DFT results

| crystal | space group | system | functional | remark | surface formation energy with respect to the bulk and H$_2$ molecules [J/m2] |
|---|---|---|---|---|---|
| SnSi2Ge3 | P3m1 | (11-20) surface, 8.1 Å film, hydrogen-capped | rev-vdW-DF2 | doubtful: it includes the strain energy of another functional's geometry | 0.377 |
| (0 1 0) Si3 Sn1 surface | Fmm2, No. 42 | 9.7 Å film, hydrogen-capped | PET-MAD-S 1.6 (machine-learned potential) | - | 0.388 |
| (0 0 1) Ge1 Si1 surface | Pmma, No. 51 | 22.4 Å film, hydrogen-capped | PET-OMAD-S (machine-learned potential) | - | 0.584 |
| (1 1 0) β-SiC surface | - | 13.9 Å film, hydrogen-capped | DFT (PBE) | - | -0.093 |
| (0001) 4H-Ge surface | P6$_3$/mmc, No. 194 | 6.7 Å film, hydrogen-capped | rSCAN | doubtful: it includes the strain energy of another functional's geometry | 0.260 |
| (11$\bar{2}$0) Ge1 Si2 surface | P3m1, No. 156 | 3.9 Å film, hydrogen-capped | PET-MAD-S 1.6 (machine-learned potential) | - | 0.282 |
| GeSi4 | C2/m | (001) surface, 8.3 Å film, hydrogen-capped | DFT (PBEsol) | - | 0.283 |
| hexagonal diamond (C) | - | (10$\bar{1}$1) surface plane, 8.7 Å film, hydrogen-capped | r2SCAN meta-GGA | doubtful: it includes the strain energy of another functional's geometry | -0.952 |
| (1 1 1) Si-I surface | - | 12.6 Å film, hydrogen-capped | DFT-LDA | - | 0.013 |
| (0 1 0) Ge1 Si3 surface | Cc, No. 9 | 13.5 Å film, hydrogen-capped | DFT (PBE) | - | 0.122 |
| Sn2GeSi | R3m | (11-20) surface, 4.3 Å film, hydrogen-capped | DFT (PBE) | - | 0.325 |
| (1 1 0) Ge2 Si1 Sn1 surface | I$\bar{4}$2d, No. 122 | 4.2 Å film, hydrogen-capped | PET-OMat-S (machine-learned potential) | - | 0.234 |
| (1 0 0) Ge5 Si1 surface | Imm2, No. 44 | 8.0 Å film, hydrogen-capped | LAK | doubtful: it includes the strain energy of another functional's geometry | 0.228 |
| (1 1 0) alpha-Sn surface | Fd$\bar{3}$m, No. 227 | 4.6 Å film, hydrogen-capped | DFT-LDA | - | 0.320 |
| (0 1 0) Si2 Sn1 surface | Imm2, No. 44 | 18.4 Å film, hydrogen-capped | DFT (PBEsol) | - | 0.323 |
| (1 0 0) Si1 Sn1 surface | Ama2, No. 40 | 6.3 Å film, hydrogen-capped | PET-OMat-S (machine-learned potential) | - | 0.087 |
| (1 0 0) Si5 Sn1 surface | I$\bar{4}$m2, No. 119 | 7.9 Å film, hydrogen-capped | PET-MAD-S 1.6 (machine-learned potential) | - | 0.252 |
| (1 1 0) Ge1 Sn1 surface | F$\bar{4}$3m, No. 216 | 11.0 Å film, hydrogen-capped | RPBE | doubtful: it includes the strain energy of another functional's geometry | 0.317 |
| (0 1 0) Ge1 Si5 surface | Imm2, No. 44 | 5.8 Å film, hydrogen-capped | r2SCAN meta-GGA | doubtful: it includes the strain energy of another functional's geometry | 0.147 |